compound & symmetry & system & functional & remark & result & observed \\
\hline
ordered HfS0.5SeTe0.5 & #8 & +2.4% strain along the [001] axis, no transverse cell relaxation & PBE+D3(BJ) & doubtful & density of states within about 0.4 eV of the Fermi level 0.142 states/eV per atom & - \\
HfWTi2O8 & Cm & +4.5% uniaxial strain along [010] & r²SCAN & - & density of states within about 0.4 eV of the Fermi level 0.286 states/eV per atom; energy relative to the unstrained cell 23.74 meV/atom; uniaxial stress, positive in tension 12.99 GPa & - \\
Fe7Sn4 & #187 & - & LDA & - & density of states within about 0.4 eV of the Fermi level 1.082 states/eV per atom; spin polarisation near the Fermi level -48.33 %; largest spin moment on one atom 2.369 μB & - \\
Fe6Co5Ni & Pmmm & - & GGA-PBEsol & - & density of states within about 0.4 eV of the Fermi level 0.995 states/eV per atom; spin polarisation near the Fermi level -68.98 %; largest spin moment on one atom 2.717 μB & - \\
ScFe3Pt3P4 & Amm2 & spins ferromagnetic & GGA-PBEsol & - & density of states within about 0.4 eV of the Fermi level 0.569 states/eV per atom; spin polarisation near the Fermi level -5.46 %; largest spin moment on one atom 0.484 μB & - \\
Ga3SbB2N6 & #156 & - & LDA & - & density of states within about 0.4 eV of the Fermi level 0.222 states/eV per atom & - \\
LiCu3Sn2 & P-3m1 & - & GGA-PBE & - & density of states within about 0.4 eV of the Fermi level 0.374 states/eV per atom & - \\
TiFe2Co2Ni7 & #115 & - & vdW-DF-cx & - & density of states within about 0.4 eV of the Fermi level 0.843 states/eV per atom; spin polarisation near the Fermi level -37.87 %; largest spin moment on one atom 2.769 μB & - \\
C14 ZrOs2 & - & - & r2SCAN+rVV10 & - & density of states within about 0.4 eV of the Fermi level 0.854 states/eV per atom & - \\
klockmannite CuSe & P63/mmc & - & LDA & - & density of states within about 0.4 eV of the Fermi level 0.306 states/eV per atom & - \\
Ta3WMo4N4 & #99 & -1.5% (001) biaxial strain & GGA-PBE & - & density of states within about 0.4 eV of the Fermi level 0.303 states/eV per atom & - \\
TlHg3O2 & #51 & - & PBE+D3(BJ) & - & density of states within about 0.4 eV of the Fermi level 0.233 states/eV per atom & - \\
WTi3O8 & #21 & +3% (010) biaxial strain & GGA-PBEsol & doubtful: the average over energy may be far from the value at the Fermi level itself, and can even change the other way & density of states within about 0.4 eV of the Fermi level 0.493 states/eV per atom; spin polarisation near the Fermi level 17.42 % & - \\
RuPdNi2Si8 & #123 & - & GGA-PBE & - & density of states within about 0.4 eV of the Fermi level 0.258 states/eV per atom & - \\
Fe2Co3PtNi6 & #6 & -1% (010) biaxial strain & optB88-vdW & - & density of states within about 0.4 eV of the Fermi level 1.067 states/eV per atom; spin polarisation near the Fermi level -49.03 %; largest spin moment on one atom 2.767 μB & - \\
trinickel boride & #62 & under uniaxial strain of -1.2% in the [010] direction & GGA-PBEsol & - & density of states within about 0.4 eV of the Fermi level 0.886 states/eV per atom; energy relative to the unstrained cell 0.961 meV/atom; uniaxial stress, positive in tension -2.771 GPa & - \\
MnPd & #221 & keeping the MnHg lattice & GGA-PBE & - & density of states within about 0.4 eV of the Fermi level 0.600 states/eV per atom; largest spin moment on one atom 4.149 μB & unstrained MnPd (CuAuI type, P4/mmm): ordered moment = 4.4 μB (for Mn, 298 K, neutron diffraction) \\
ordered Hf0.5Zr0.5Mo2N3 & #149 & +1% (0001) biaxial strain & r²SCAN & - & density of states within about 0.4 eV of the Fermi level 0.305 states/eV per atom; energy relative to the unstrained cell 3.948 meV/atom; mean in-plane stress, positive in tension 5.771 GPa & - \\
Hf3V3Al6C10 & #164 & under biaxial strain of -2.25% in the (0001) plane, other dimensions fixed & GGA-PBEsol & - & density of states within about 0.4 eV of the Fermi level 0.223 states/eV per atom; energy relative to the unstrained cell 21.57 meV/atom; mean in-plane stress, positive in tension -14.58 GPa & - \\
HfNb2N3 & #10 & - & GGA-PBEsol & - & density of states within about 0.4 eV of the Fermi level 0.407 states/eV per atom & - \\
ReMoO6 & P4/mnc & - & GGA-PBE & doubtful & density of states within about 0.4 eV of the Fermi level 0.142 states/eV per atom & - \\
HfNbTi2O8 & P422 & - & GGA-PBE & doubtful & density of states within about 0.4 eV of the Fermi level 0.307 states/eV per atom; spin polarisation near the Fermi level 67.33 % & - \\
ordered VS1.5Se0.5 & #187 & +3% (0001) biaxial strain & LDA & - & density of states within about 0.4 eV of the Fermi level 0.666 states/eV per atom; spin polarisation near the Fermi level -11.76 %; largest spin moment on one atom 0.621 μB & - \\
Ta3SbSe16I2 & #22 & keeping the Ta3NbSe16I2 lattice & GGA-PBE & - & density of states within about 0.4 eV of the Fermi level 0.310 states/eV per atom & - \\
Hf3Si3N8 & #166 & - & GGA-PBE & - & density of states within about 0.4 eV of the Fermi level 0.049 states/eV per atom & - \\
W2TiRuO8 & #10 & +3% (001) biaxial strain & GGA-PBEsol & - & density of states within about 0.4 eV of the Fermi level 0.471 states/eV per atom; energy relative to the unstrained cell 14.21 meV/atom; mean in-plane stress, positive in tension 7.155 GPa & - \\
TaMo3S6Se2 & #6 & under biaxial strain of +2% in the (001) plane, other dimensions fixed & optB88-vdW & doubtful & density of states within about 0.4 eV of the Fermi level 0.244 states/eV per atom & - \\
Ba3TaTi2O9 & #123 & under 9 GPa pressure & r²SCAN & - & density of states within about 0.4 eV of the Fermi level 0.181 states/eV per atom & - \\
Pt5Pd3Si8 & #6 & under 4.5 GPa pressure & GGA-PBE & - & density of states within about 0.4 eV of the Fermi level 0.247 states/eV per atom & - \\
Lu2CoAl8 & #123 & +0.75% shear, axes [100] and [001] & GGA-PBEsol & - & density of states within about 0.4 eV of the Fermi level 0.319 states/eV per atom; energy relative to the unstrained cell 0.215 meV/atom; shear stress 0.539 GPa & - \\
NbMoCSi & #25 & - & AM05 & - & density of states within about 0.4 eV of the Fermi level 0.648 states/eV per atom; energy relative to the P3m1 order with 14% unlike pairs 9.873 meV/atom & - \\
ordered Sn0.375Ge0.625 & #6 & under 1 GPa pressure & r²SCAN & - & density of states within about 0.4 eV of the Fermi level 0.050 states/eV per atom & - \\